Simulation summary

PBEsol+DMFT gives Cu2AuGaSe4 (No. 121) (+1% biaxial strain in the (100) plane) a max. long-lived d moment (PM state) of 0.016 μB, a highest instantaneous on-site magnetic moment of the d electrons of 0.373 μB and a mass enhancement factor of 1.004.